crystal & space group & theory & result \\
\hline
VTaO$_{4}$ & Cmmm & hybrid DFT (HSE06) & maximum absolute local magnetic moment on V (atomic-sphere integration) 1.55 μB \\
Os$_{2}$KCs$_{3}$O$_{8}$ & P$\bar{3}$m1 & hybrid DFT (HSE06) & maximum absolute local magnetic moment on Os (atomic-sphere integration) 0.69 μB; maximum absolute local magnetic moment on O (atomic-sphere integration) 0.18 μB \\